Calculated properties

[r2SCAN meta-GGA] InPO4 in I41/amd: cell length a = 6.690 Å, cell parameter along the c axis = 5.902 Å